Simulation summary

DFT-PBEsol gives RuCo2Ni2Si10 (R3m) (+2.4% uniaxial strain along [0001], other dimensions held) a calculated band-gap energy of 0.00 eV.